Simulation summary

When ordered Sc0.25In0.25Al0.25Ga0.25N in Imma is calculated with PBE (remark: doubtful: it includes the strain energy of another functional's geometry), the energy of mixing ΔE_mix (reference states: ScInAl2N4 and ScInGa2N4, both in space group Imma) is 0.818 meV/atom.